Simulation summary

1. calcium thiosilicate (Pnma, No. 62): a fit to the RPA's screening (on r2SCAN's bands) range-separation parameter μ 1.24 Å⁻¹
2. MgCd₂Se₂S (Cmc2₁, No. 36): derived from HSE06, and from the study of doping limits (r2SCAN+rVV10, against HSE06's band edges) Fermi energy range ΔE_F between the two doping limits 3.01 eV
3. YCrO3 (Pnma), (121) surface: r2SCAN+U valence band maximum below the vacuum level 5.37 eV
4. Bi₄Mn₃ScO₁₂ (C2, No. 5): r²SCAN (remark: the magnetic order is undecided) magnetic moment 0.60 Bohr magnetons per atom
5. SrAl₄ (I4/mmm, No. 139), (110) facet: r²SCAN γ_surf 0.92 J/m²
6. double perovskite barium manganese tungstate: r2SCAN+U energy cost of O₂ loss 8.20 eV per molecule, weight fraction released as O₂ in the first step 7.9 %
7. Hf3CdC2 (P63/mmc): r²SCAN surface formation energy of the most favourable termination of the easiest face at the C-rich extreme 0.94 J/m², electron work function for the energetically most favorable surface orientation and termination in the carbon-rich limit 4.31 eV
8. CsLuZnS3 (Cmcm): r²SCAN mass per unit volume 4.90 g/cm3, energy above the lowest-energy combination of other phases -31 meV/atom, cohesive energy (E_coh) 4.31 eV per atom